polar orthorhombic (Pca21) Hf$_{0.5}$Zr$_{0.5}$O$_{2}$ with Er on 6.25% of the cation sites and compensating vacancies on 1.56% of the O sites, clamped to the polar phase's (111) plane at 0% biaxial strain, in its own lowest orientation, one quasi-random Hf15Zr15Er2O63 cell
functional: r2SCAN+rVV10
mean atomic charge of Er from Bader analysis: 2.20 e
mean atomic charge of Hf from Bader analysis: 2.73 e
mean atomic charge of Zr from Bader analysis: 2.69 e
mean atomic charge of O from Bader analysis: -1.36 e